Relaxed structures from a DFT study of W on Si's site at the Si core of the 90° Shockley partial in SiC (F-43m)

They can include metastable forms and reference structures, such as a clean host or a free molecule. Learned potentials proposed many of the starting structures, and made any amorphous part.

The defect in the dipole's cell (C288Si287W, charge +3, net moment 1 μB), relaxed in r2SCAN:
576
Lattice="15.0888 -15.1411 0.0158 16.9147 15.1411 -0.0209 0 0 12.3218" pbc="T T T"
Si 17.447 -12.276 0.013
C 12.054 -10.418 0.011
Si 13.835 -9.782 0.01
C 8.443 -7.889 0.017
Si 15.609 -7.255 0.005
C 15.645 -5.363 0.003
C 20.928 -5.378 0.005
Si 6.603 -4.757 0.011
Si 22.702 -4.783 0.021
C 22.754 -2.9 0.022
C 27.847 -2.917 0.007
C 6.487 -2.824 0.004
Si 2.862 -2.193 0.013
C 2.616 -0.306 0.035
C 14.293 -0.313 -0.002
Si 0.8 0.325 0.005
Si 5.979 0.425 0.025
C 16.277 2.213 -0.005
C 27.268 2.155 0.005
Si 29.042 2.825 -0.006
Si 12.829 2.906 -0.002
C 18.153 4.734 -0.001
C 23.548 4.678 0.028
C 12.865 4.764 0.004
Si 25.351 5.315 0.004
Si 14.632 5.381 0.001
Si 19.95 5.35 0.004
C 9.339 7.244 -0.004
C 14.636 7.255 0.005
C 19.967 7.253 0.002
Si 11.105 7.856 0.018
Si 16.401 7.888 -0.001
Si 21.753 7.871 0.007
C 11.082 9.715 0.046
C 16.364 9.774 -0.005
C 21.731 9.787 -0.004
Si 12.828 10.356 0.005
Si 18.125 10.407 -0.007
C 18.031 12.298 -0.014
Si 14.47 12.907 -0.017
Si 10.921 0.507 0.129
Si 23.544 2.749 0.064
Si 24.525 -2.324 0.169
C 25.058 -0.501 0.606
Si 8.822 0.525 1.204
C 26.591 -0.495 1.316
C 13.053 -12.937 1.548
C 14.738 -10.406 1.549
C 20.027 -10.357 1.534
Si 16.502 -9.768 1.549
C 11.131 -7.892 1.548
C 16.491 -7.883 1.545
C 21.775 -7.877 1.538
Si 12.933 -7.262 1.548
Si 23.546 -7.287 1.549
Si 18.261 -7.246 1.544
C 12.968 -5.355 1.546
C 18.292 -5.366 1.542
Si 9.371 -4.721 1.521
Si 14.78 -4.733 1.545
Si 20.069 -4.75 1.544
C 20.15 -2.868 1.538
C 14.884 -2.837 1.546
C 9.446 -2.744 1.496
Si 16.708 -2.203 1.537
Si 11.409 -2.144 1.539
C 22.171 -0.382 1.487
C 16.937 -0.317 1.522
Si 18.767 0.313 1.496
Si 30.171 0.311 1.513
C 3.256 2.235 1.536
C 13.647 2.222 1.538
C 18.96 2.2 1.526
C 8.442 2.325 1.469
Si 20.797 2.802 1.532
Si 4.966 2.926 1.527
Si 15.432 2.855 1.537
Si 10.206 2.959 1.524
C 15.495 4.738 1.54
C 20.846 4.708 1.542
C 26.244 4.661 1.539
C 10.217 4.797 1.537
Si 6.692 5.415 1.51
Si 11.991 5.387 1.543
Si 17.277 5.369 1.539
C 22.667 7.247 1.55
C 17.291 7.26 1.54
Si 13.749 7.876 1.546
Si 19.07 7.888 1.541
C 13.715 9.749 1.548
C 19.043 9.787 1.535
Si 15.462 10.395 1.536
Si 20.816 10.423 1.54
C 15.372 12.28 1.524
Si 17.105 12.93 1.525
C 16.892 14.821 1.522
Si 14.81 -12.295 1.552
Si 11.131 -9.815 1.552
Si 7.543 -7.259 1.562
C 23.543 -5.444 1.558
C 7.552 -5.309 1.551
Si 25.293 -4.836 1.624
C 3.82 -2.814 1.558
Si 21.927 -2.272 1.552
Si 26.966 -2.33 1.555
Si 5.571 -2.131 1.608
C 5.338 -0.25 1.616
C 11.753 -0.295 1.582
Si 13.513 0.339 1.551
Si 3.457 0.356 1.569
Si 26.268 2.719 1.552
Si 22.653 5.317 1.568
C 11.988 7.244 1.555
C 25.264 -2.995 1.714
C 24.384 2.105 1.656
Si 23.921 0.229 1.868
C 9.098 -0.278 2.914
C 29.28 -0.337 3.012
Si 21.343 0.268 3.017
Si 27.4 0.261 2.963
Si 7.568 2.966 3.02
C 7.578 4.808 3.043
C 15.715 -12.925 3.091
Si 17.456 -12.278 3.097
C 12.051 -10.425 3.089
C 17.394 -10.399 3.089
Si 13.833 -9.786 3.088
Si 19.143 -9.749 3.084
C 8.443 -7.891 3.098
C 13.824 -7.888 3.086
C 19.131 -7.883 3.083
Si 10.239 -7.254 3.087
Si 15.609 -7.257 3.085
Si 20.894 -7.267 3.08
C 15.646 -5.366 3.083
C 20.904 -5.414 3.084
C 10.262 -5.312 3.078
Si 22.671 -4.843 3.091
Si 6.647 -4.654 3.099
Si 12.092 -4.717 3.087
Si 17.435 -4.734 3.082
C 22.677 -3.019 3.088
C 27.849 -2.904 3.102
C 12.181 -2.812 3.102
C 17.537 -2.846 3.079
C 6.65 -2.667 3.093
Si 2.858 -2.197 3.098
Si 14.048 -2.193 3.091
Si 19.331 -2.222 3.076
Si 8.591 -2.1 3.062
C 2.634 -0.306 3.097
C 14.297 -0.309 3.102
C 19.546 -0.334 3.055
Si 0.818 0.327 3.076
Si 16.116 0.328 3.08
Si 10.879 0.359 3.087
C 11.014 2.239 3.057
C 16.284 2.213 3.075
C 21.658 2.156 3.095
C 27.244 2.161 3.065
C 5.82 2.356 3.07
Si 18.091 2.843 3.071
Si 29.031 2.814 3.061
Si 12.795 2.864 3.071
C 12.846 4.736 3.081
C 18.159 4.736 3.077
C 23.546 4.678 3.129
Si 25.352 5.314 3.088
Si 9.341 5.41 3.072
Si 14.621 5.367 3.079
Si 19.957 5.355 3.082
C 14.629 7.245 3.084
C 9.338 7.255 3.081
C 19.978 7.264 3.079
Si 11.108 7.852 3.101
Si 16.397 7.883 3.08
Si 21.77 7.896 3.086
C 11.092 9.7 3.128
C 16.362 9.77 3.076
C 21.765 9.829 3.076
Si 12.828 10.359 3.094
Si 18.122 10.405 3.074
C 18.027 12.296 3.065
Si 14.464 12.916 3.056
Si 6.011 0.516 3.216
Si 23.533 2.751 3.186
Si 24.358 -2.348 3.266
C 23.844 -0.514 3.731
Si 8.114 0.534 4.253
C 22.305 -0.502 4.404
C 26.735 -0.382 4.548
C 13.038 -12.94 4.623
Si 14.804 -12.3 4.629
C 14.734 -10.41 4.629
C 20.029 -10.358 4.632
Si 11.149 -9.791 4.63
Si 16.5 -9.771 4.628
C 11.141 -7.878 4.625
C 16.488 -7.886 4.626
C 21.778 -7.876 4.621
Si 12.938 -7.256 4.625
Si 18.258 -7.25 4.623
Si 23.547 -7.277 4.637
Si 7.542 -7.246 4.638
C 12.973 -5.355 4.622
C 18.287 -5.374 4.623
C 23.545 -5.427 4.644
C 7.551 -5.303 4.633
Si 20.063 -4.764 4.622
Si 9.364 -4.682 4.628
Si 14.781 -4.734 4.623
C 20.137 -2.892 4.619
C 3.812 -2.829 4.625
C 14.89 -2.842 4.625
C 9.409 -2.745 4.627
Si 21.91 -2.328 4.61
Si 26.96 -2.273 4.632
Si 11.307 -2.168 4.65
Si 16.708 -2.204 4.62
Si 5.573 -2.149 4.638
C 16.935 -0.318 4.619
Si 13.464 0.348 4.636
Si 18.746 0.317 4.601
Si 30.15 0.308 4.571
C 3.256 2.233 4.625
C 13.632 2.223 4.617
C 18.947 2.205 4.615
C 8.435 2.33 4.551
Si 20.777 2.817 4.62
Si 26.339 2.8 4.637
Si 4.971 2.924 4.622
Si 10.189 2.918 4.585
Si 15.429 2.853 4.614
C 15.491 4.736 4.619
C 20.839 4.719 4.626
C 26.279 4.707 4.622
C 10.214 4.771 4.607
Si 22.647 5.333 4.649
Si 6.695 5.412 4.595
Si 11.985 5.378 4.621
Si 17.277 5.367 4.618
C 11.987 7.237 4.637
C 17.29 7.256 4.619
C 22.665 7.257 4.63
Si 13.748 7.87 4.625
Si 19.069 7.884 4.62
C 13.717 9.741 4.627
C 19.039 9.781 4.613
Si 15.462 10.396 4.615
Si 20.813 10.418 4.616
C 15.371 12.285 4.602
Si 17.106 12.931 4.604
C 16.892 14.823 4.586
Si 25.302 -4.824 4.683
C 25.279 -2.975 4.739
C 5.193 -0.28 4.691
C 11.58 -0.279 4.679
Si 3.422 0.347 4.654
C 24.557 2.139 4.741
Si 24.989 0.256 4.954
C 7.888 -0.282 5.985
Si 21.517 0.259 6.047
Si 8.331 -2.156 6.099
C 19.633 -0.338 6.101
C 29.363 -0.341 6.126
Si 27.566 0.26 6.081
C 21.69 2.157 6.137
C 5.875 2.266 6.149
C 11.048 2.335 6.149
Si 7.582 2.954 6.1
C 7.578 4.796 6.13
Si 9.344 5.397 6.146
C 18.033 12.299 6.146
Si 14.469 12.906 6.143
C 15.709 -12.926 6.171
Si 17.452 -12.278 6.174
C 12.054 -10.418 6.171
C 17.394 -10.395 6.169
Si 13.835 -9.782 6.171
Si 19.143 -9.735 6.163
C 8.443 -7.885 6.178
C 13.824 -7.885 6.167
C 19.137 -7.866 6.164
Si 10.241 -7.254 6.165
Si 15.609 -7.256 6.166
Si 20.906 -7.248 6.162
C 15.646 -5.364 6.165
C 20.928 -5.379 6.166
C 10.273 -5.334 6.152
Si 22.702 -4.783 6.182
Si 6.599 -4.703 6.171
Si 12.095 -4.726 6.161
Si 17.436 -4.733 6.163
C 22.754 -2.9 6.183
C 27.846 -2.918 6.168
C 6.535 -2.798 6.166
C 12.194 -2.827 6.16
C 17.541 -2.844 6.16
Si 2.87 -2.196 6.172
Si 14.042 -2.202 6.161
Si 19.343 -2.22 6.151
C 2.623 -0.307 6.193
C 14.284 -0.315 6.162
Si 0.806 0.325 6.164
Si 16.1 0.327 6.151
Si 6.049 0.389 6.191
Si 10.974 0.511 6.24
C 16.274 2.212 6.156
C 27.268 2.155 6.166
Si 18.083 2.844 6.153
Si 23.545 2.751 6.226
Si 29.042 2.825 6.155
Si 12.828 2.904 6.155
C 18.152 4.734 6.16
C 23.549 4.68 6.189
C 12.859 4.761 6.163
Si 25.351 5.321 6.165
Si 14.63 5.379 6.161
Si 19.951 5.353 6.165
C 9.34 7.243 6.157
C 14.634 7.253 6.165
C 19.967 7.254 6.162
Si 11.105 7.856 6.179
Si 16.4 7.887 6.16
Si 21.755 7.882 6.167
C 11.082 9.715 6.207
C 16.364 9.774 6.156
C 21.734 9.792 6.157
Si 12.828 10.356 6.165
Si 18.126 10.407 6.153
Si 24.525 -2.324 6.33
C 25.058 -0.501 6.767
Si 8.748 0.532 7.395
C 26.591 -0.495 7.477
C 9.411 -2.746 7.607
C 22.172 -0.382 7.648
C 8.441 2.325 7.636
C 13.053 -12.937 7.707
Si 14.81 -12.295 7.711
C 14.738 -10.406 7.71
C 20.03 -10.361 7.693
Si 11.131 -9.814 7.712
Si 16.502 -9.768 7.708
C 11.132 -7.891 7.707
C 16.491 -7.883 7.706
C 21.776 -7.878 7.699
Si 12.932 -7.262 7.708
Si 23.547 -7.287 7.71
Si 7.542 -7.246 7.718
Si 18.261 -7.246 7.704
C 12.968 -5.355 7.706
C 18.293 -5.367 7.703
C 23.543 -5.444 7.719
C 7.55 -5.301 7.708
Si 20.069 -4.75 7.705
Si 9.364 -4.683 7.667
Si 14.778 -4.734 7.705
C 20.151 -2.868 7.699
C 3.827 -2.812 7.716
C 14.883 -2.839 7.703
Si 21.928 -2.272 7.713
Si 26.966 -2.33 7.715
Si 11.33 -2.171 7.678
Si 16.706 -2.204 7.697
Si 5.601 -2.147 7.719
C 11.696 -0.297 7.734
C 16.933 -0.318 7.684
Si 13.497 0.346 7.705
Si 18.766 0.312 7.657
Si 30.171 0.311 7.672
Si 3.467 0.354 7.723
C 3.26 2.233 7.696
C 13.637 2.223 7.697
C 18.959 2.2 7.687
Si 26.268 2.719 7.712
Si 20.797 2.802 7.693
Si 4.973 2.919 7.678
Si 15.429 2.856 7.698
Si 10.202 2.956 7.694
C 15.492 4.737 7.701
C 20.846 4.708 7.703
C 26.244 4.662 7.699
C 10.216 4.793 7.698
Si 22.653 5.321 7.727
Si 6.692 5.414 7.669
Si 11.99 5.386 7.705
Si 17.276 5.369 7.7
C 11.988 7.242 7.716
C 22.667 7.25 7.71
C 17.29 7.259 7.701
Si 13.748 7.875 7.707
Si 19.07 7.888 7.7
C 13.714 9.748 7.709
C 19.042 9.787 7.697
Si 15.462 10.394 7.697
Si 20.817 10.426 7.694
C 15.372 12.28 7.684
Si 17.105 12.93 7.683
C 16.891 14.821 7.679
Si 25.293 -4.836 7.785
C 5.347 -0.256 7.774
C 24.384 2.105 7.817
C 25.264 -2.995 7.875
Si 23.921 0.229 8.029
Si 8.576 -2.104 9.144
C 9.087 -0.28 9.07
Si 27.4 0.261 9.123
C 12.051 -10.425 9.25
C 17.393 -10.399 9.248
Si 13.833 -9.786 9.248
Si 19.143 -9.749 9.241
C 13.824 -7.888 9.247
C 19.131 -7.883 9.243
Si 10.238 -7.255 9.243
Si 15.609 -7.257 9.245
Si 20.894 -7.267 9.241
C 15.647 -5.366 9.243
C 20.904 -5.414 9.245
C 10.261 -5.312 9.227
Si 6.645 -4.657 9.248
Si 12.091 -4.717 9.244
Si 17.436 -4.734 9.242
C 22.677 -3.019 9.249
C 12.173 -2.809 9.242
C 17.537 -2.847 9.238
Si 2.855 -2.197 9.242
Si 14.042 -2.195 9.242
Si 19.331 -2.223 9.236
C 2.627 -0.306 9.248
C 19.546 -0.335 9.214
C 29.28 -0.338 9.172
Si 0.814 0.326 9.231
Si 16.107 0.33 9.236
Si 21.343 0.268 9.178
C 11.012 2.239 9.224
C 16.28 2.213 9.235
C 27.244 2.16 9.225
C 5.82 2.359 9.234
Si 18.089 2.842 9.231
Si 29.031 2.814 9.221
Si 12.794 2.864 9.238
Si 7.568 2.975 9.185
C 12.844 4.736 9.243
C 18.157 4.735 9.237
C 7.578 4.811 9.207
Si 25.352 5.313 9.246
Si 9.344 5.41 9.235
Si 14.621 5.367 9.242
Si 19.956 5.354 9.242
C 14.629 7.245 9.245
C 9.339 7.254 9.242
C 19.977 7.263 9.24
Si 16.396 7.883 9.241
Si 21.769 7.895 9.244
C 16.361 9.77 9.237
C 21.763 9.828 9.237
Si 18.121 10.404 9.233
C 18.025 12.295 9.225
Si 14.464 12.916 9.217
C 15.713 -12.926 9.25
Si 17.455 -12.278 9.253
C 8.443 -7.892 9.255
Si 22.671 -4.843 9.252
C 27.849 -2.904 9.263
C 6.644 -2.666 9.25
C 14.273 -0.309 9.259
Si 10.865 0.364 9.261
C 21.658 2.155 9.256
Si 23.533 2.75 9.346
C 23.545 4.677 9.289
Si 11.109 7.851 9.262
C 11.092 9.7 9.289
Si 12.827 10.359 9.255
Si 24.359 -2.348 9.427
Si 5.979 0.517 9.369
C 23.845 -0.514 9.892
Si 8.089 0.55 10.379
C 22.305 -0.502 10.564
C 9.431 -2.749 10.731
C 26.735 -0.382 10.709
Si 30.149 0.308 10.731
C 8.439 2.328 10.718
C 16.891 14.824 10.746
C 13.038 -12.94 10.784
Si 14.803 -12.3 10.789
C 14.733 -10.41 10.79
C 20.026 -10.353 10.791
Si 11.15 -9.793 10.79
Si 16.499 -9.771 10.788
C 11.141 -7.878 10.784
C 16.488 -7.886 10.787
C 21.777 -7.875 10.783
Si 7.541 -7.263 10.794
Si 12.938 -7.257 10.785
Si 18.258 -7.25 10.783
Si 23.547 -7.277 10.798
C 12.972 -5.354 10.781
C 18.287 -5.374 10.783
C 23.545 -5.427 10.805
C 7.549 -5.316 10.79
Si 20.063 -4.764 10.783
Si 25.302 -4.824 10.844
Si 9.366 -4.732 10.777
Si 14.782 -4.733 10.782
C 20.137 -2.892 10.78
C 3.799 -2.834 10.784
C 14.888 -2.841 10.778
Si 21.91 -2.328 10.771
Si 26.96 -2.273 10.793
Si 16.708 -2.204 10.777
Si 5.535 -2.133 10.752
Si 11.367 -2.147 10.798
C 5.162 -0.276 10.844
C 16.931 -0.318 10.774
Si 3.397 0.346 10.808
Si 18.744 0.317 10.759
Si 13.45 0.35 10.805
C 3.249 2.233 10.784
C 13.634 2.224 10.779
C 18.946 2.205 10.775
Si 20.776 2.816 10.78
Si 26.339 2.799 10.798
Si 4.96 2.932 10.78
Si 10.2 2.917 10.762
Si 15.429 2.852 10.776
C 15.492 4.736 10.78
C 20.838 4.718 10.787
C 26.279 4.706 10.782
C 10.214 4.771 10.77
Si 22.646 5.329 10.809
Si 6.693 5.414 10.758
Si 11.986 5.378 10.786
Si 17.276 5.366 10.779
C 11.987 7.237 10.798
C 17.29 7.256 10.78
C 22.663 7.253 10.79
Si 13.749 7.87 10.787
Si 19.068 7.883 10.78
C 13.717 9.741 10.788
C 19.038 9.78 10.775
Si 15.462 10.396 10.776
Si 20.809 10.413 10.771
C 15.37 12.285 10.763
Si 17.106 12.931 10.763
C 25.279 -2.975 10.9
C 11.574 -0.269 10.851
C 24.557 2.139 10.902
Si 24.989 0.255 11.115
C 7.773 -0.228 12.125
Si 21.516 0.258 12.207
Si 27.567 0.26 12.243
C 15.707 -12.925 12.332
C 17.393 -10.394 12.33
Si 19.141 -9.732 12.326
C 13.823 -7.884 12.328
C 19.136 -7.865 12.325
Si 10.244 -7.265 12.326
Si 20.905 -7.247 12.323
C 10.275 -5.333 12.313
Si 12.103 -4.727 12.322
Si 17.436 -4.732 12.323
C 12.205 -2.828 12.32
C 17.54 -2.843 12.319
Si 14.059 -2.196 12.32
Si 19.342 -2.219 12.312
W 8.331 -2.103 12.259
C 19.631 -0.337 12.26
C 29.364 -0.341 12.288
Si 16.101 0.328 12.31
C 21.689 2.156 12.297
C 5.857 2.282 12.309
C 11.068 2.345 12.314
Si 18.084 2.844 12.314
Si 7.578 2.951 12.268
C 7.576 4.794 12.291
Si 9.343 5.397 12.308
